Calculated properties

| Formula | Space group | Theory | Volume [Å³ per atom] |
|---|---|---|---|
| C18H22As2O4 | P-1 | HSE06+D3 | 10 |